DFT results

| Compound | System | Functional | Ge-Ge Wiberg bond order (bond to the leaving group) | Intrinsic atomic orbital charge on the central Ge [e] | Intrinsic atomic orbital charge on the leaving Ge [e] |
|---|---|---|---|---|---|
| third transition state in the aqueous cleavage of the Ge-Ge bond of Ge(OH)3-GeH3 (a cluster model of germanium) by water (helped by H3PO4) | 3 further explicit waters, etchant at 1 mol/L, associative path; at this point: Ge-O breaks | ωB97M-V/SMD//B3LYP-D4 | 0.89 | 1.30 | 0.28 |